Computed values

formula; system; theory; ΔS with respect to the free reactants at 298 K and 1 bar [J/(mol K)]; Hirshfeld fragment charge (first reactant) [e]
reactant complex of the gas-phase oxidative addition Ir(acac)(cod) + HI → IrH(acac)(cod)I; "singlet; acac: acetylacetonate, cod: 1,5-cyclooctadiene"; ωB97X-D3(BJ); -144.8; 0.18